pristine Ta(110), surface Ta atom (bonded to 14 Ta, and to N of the adsorbate; 2.2 Å below the adsorbate-free surface's top heavy atom) beside reacted NF3 (split into N (on Ta) and 3 × F (on Ta)), surface coverage 0.81 nm⁻² by RPBE ΔSCF on r2SCAN+rVV10 geometries (remark: its lab check passed, but had no case like this; other products may be lower) -> core-level Ta 4f7/2 binding energy (from the Fermi level, calibrated to one measured line) 22.01 eV, core-level Ta 4f7/2 binding-energy shift (relative to the substrate's own line) 0.44 eV
distorted, bare (100) slab of cubic TaN, surface Ta atom (bonded to 5 N, and to 2 C of the adsorbate; 0.6 Å below the adsorbate-free surface's top heavy atom) beside intact adsorbed MgCp2, surface coverage 0.65 nm⁻² by RPBE ΔSCF on r2SCAN+rVV10 geometries (remark: its lab check passed, but had no case like this; the thin slab distorts; the surface is metastable, as it has a lower form; partly dissociated, with a bond stretched by over 18%; the slab is probably too thin, so it may be 0.4 eV off; its calibration, in a metal, may not carry over) -> core-level Ta 4f7/2 binding energy (from the Fermi level, calibrated to one measured line) 23.79 eV